According to r2SCAN, tetragonal PdNi5SbTe2 (space group I4mm) has a hyperbolic bandwidth of 0.00 eV and a mean ε2 over 800–2500 nm (interband only, no Drude term) of 36.
According to r2SCAN, BaAu2InGe (space group P4/nmm) has a hyperbolic bandwidth of 0.00 eV and a mean ε2 over 800–2500 nm (interband only, no Drude term) of 25.